We ran r2SCAN+rVV10 on VRaRbS4 (#11) and found that its mean Bader basin volume (Rb) is 28.6 Å³, its mean Bader basin volume (Ra) is 29.9 Å³, its mean Bader basin volume (V) is 9.6 Å³ and its mean Bader basin volume (S) is 34.0 Å³.

We ran r2SCAN+U on NiBiAtO6 (#163) and found that its mean Bader basin volume (Bi) is 17.8 Å³, its mean Bader basin volume (Ni) is 8.7 Å³, its mean Bader basin volume (At) is 11.6 Å³ and its mean Bader basin volume (O) is 14.0 Å³.